First-principles data

Within PBE+U, cubic Sc4Ni3O6F6 (I-43m) is found to have a formation energy of -2.89 eV atom⁻¹.
CsCl-type NiGa was studied in r²SCAN, where its K_0 equals 176 GPa.
Li3NiC4 (Immm) was studied in PET-OMat-S (machine-learned potential) (remark: without LO-TO splitting), where its ω_max(Γ) equals 1807 cm^-1.
trigonal WSSe (P-3m1) (+3% biaxial strain in the (0001) plane) was studied in GFN1-xTB (tight binding), where its E(ε) − E(0) equals 20.76 meV/atom and its mean in-plane stress (negative in compression) equals 5.903 GPa.
Within HSE06@PBE, a sheet of PbO (+1% biaxial strain in its plane) is found to have an E_vac − E_VBM of 5.44 eV.
ZrSSe (C2/m) (+1.5% uniaxial strain along [010]) was studied in PBE+D3(BJ), where its softest optical mode frequency at q = 0 (negative if unstable) equals 65.64 cm^-1.
Within LDA (VWN), a freestanding sheet of ZnO (+1.5% biaxial strain in its plane) is found to have a theoretical minimum direct band gap of 3.224 eV.
LiNa5S6 (Amm2) was studied in DFT-LDA, where its crystal density equals 2.184 g/cm^3, its average nearest-neighbour interatomic distance equals 2.444 Å, its lattice constant a equals 5.155 Å, its unit-cell parameter b equals 12.71 Å, its unit-cell edge length c equals 7.294 Å and its ⟨d⟩ from the Li site to its 6 NNs equals 2.640 Å.
Within r²SCAN, cubic AgTaO3 (-2% biaxial strain in the (001) plane) (remark: doubtful) is found to have a m_h* (harmonic average over directions) of 0.901 mₑ.
Within PET-OMat-S (machine-learned potential), monoclinic ordered In0.5Ga0.5N (Cm) is found to have a softest optical mode frequency at q = 0 (negative if unstable) of 89.74 cm^-1.
Within rSCAN, orthorhombic KSrVO4 (Pnma) (+1.5% biaxial strain in the (100) plane) is found to have a m_h* (harmonic average over directions) of 2.440 mₑ.
monoclinic ordered In0.8Al0.2As (Cm) was studied in PET-OMAD-S (machine-learned potential), where its K_0 equals 55 GPa.